Calculated properties

* InGaZnO4 in the amorphous phase, In atom (neighbours O at 2.07, 2.09, 2.11, 2.12 and 2.30 Å; nearest metal Zn at 3.02 Å; 5.78 Å from the defect) at an O vacancy holding one H (charge 0; as H on metal; the missing O was bonded to 1 Ga and 2 Zn; nearest metals Zn at 1.9 Å, Ga at 1.9 Å, Zn at 2.2 Å, Ga at 2.8 Å and Zn at 2.9 Å): LAK on r2SCAN geometries (remark: a learned potential made the glass; the structure isn't a minimum in HSE06; this form is never the stable one in HSE06) s contribution to the local spin moment in the PAW sphere 0.001 electrons, atomic p spin population (PAW sphere) 0.002 electrons, on-site d spin population (PAW sphere) 0.002 electrons